* interstitial H near the interface of HfO2 on In-terminated InP(001), 0.1 Å into the amorphous HfO2 from interface 2, the lower cation-terminated (001) face of InP against HfO2, bonded to 1 O at charge +1, bonded to 1 O at charge -1: r2SCAN meta-GGA (remark: one site in one model; one charge is only metastable; the H stays a proton, with its electrons on the stack's own atoms; the same calculation in HSE06 missed its lab check) transition level above valence band of InP (+1/0) 1.52 eV